Computed values

Formula	Symmetry	System	Functional	Result	expt.
Ra6Hf5TiO18	C2/m, #12	-	r2SCAN	static permittivity 164	-
ThCu2Si2	I4/mmm, #139	-	r2SCAN	bulk modulus 138 GPa	-
CrVO4-type InPO4	-	wavelength: 150, thickness: 2000, diameter: 80, bias: 5, gap: HSE06, bands: semilocal	HSE06, with r2SCAN's spin-orbit correction	calculated band gap in the photodiode 4.47 eV	-
orthorhombic MgSiN2	Pna21	-	DD-r2SCANH	calculated band gap 6.7 eV	band gap 5.6 eV (X-ray emission and absorption)